DFT (r2SCAN) predicts that BeGdCsTe<sub>3</sub> (Cmcm) has a theoretical density of 5.20 g/cm³, an E<sub>hull</sub> (compound itself excluded from the hull) of 22 meV atom⁻¹ and a cohesion energy of 3.78 eV atom⁻¹.